Calculated properties

- ordered W₀.₇₅Mo₀.₂₅S₀.₅Se₁.₅ in P3m1, #156: GFN1-xTB (tight binding) mean atomic volume 18.5 A^3/atom
- Mg₃Ti₂O₇ in Cmc2₁, #36: rigid-ion Morse (force field) mean atomic volume 10.3 A^3/atom
- NbMoSe₂Te₂ in P6̄m2, #187, at p = 4.5 GPa: LDA mean atomic volume 20.3 A^3/atom
- CdSbAlS₄ in I4̄, #82, at p = 3 GPa: PBE mean atomic volume 23.7 A^3/atom